DFT results

Task: estimate the r2SCAN meta-GGA result for HfNiAl in Imma.
Answer: rms Fermi velocity 3.71 10⁵ m/s

Task: estimate the r2SCAN meta-GGA result for ScNiAl in P-62m.
Answer: rms Fermi velocity 3.86 10⁵ m/s

Task: estimate the r2SCAN meta-GGA result for MnIr2 in Cm.
Answer: rms Fermi velocity 3.24 10⁵ m/s, ħω_p,a 2.60 eV, unscreened plasma frequency along b 4.57 eV and ħω_p,c 2.76 eV

Task: estimate the r2SCAN meta-GGA result for ReRh in Pmma.
Answer: rms Fermi velocity 6.34 10⁵ m/s, ħω_p,a 5.98 eV, unscreened plasma frequency along b 6.76 eV and ħω_p,c 4.54 eV